HISS run on monoclinic HfO2 (P21/c), Na on Hf's site, net spin 2 μB at charge +1 and 1 μB at charge 0 (remark: the same atoms are lower as another defect; one vibration describes it poorly; from an extrapolated curve; such values missed their lab check) finished: dimensionless Huang–Rhys coupling constant S for the defect relaxing in charge state +1 from its charge 0 geometry = 53